Calculated properties

Crystal & Space group & Case & Functional & Remark & Binding energy of the lowest-energy configuration found (positive = attractive) [eV] \\
\hline
Cu & Fm-3m & C-P pair (interstitial C and P on Cu's site), 108-site supercell & PBEsol on rescaled r²SCAN geometries & not checked against measurements & 0.271 \\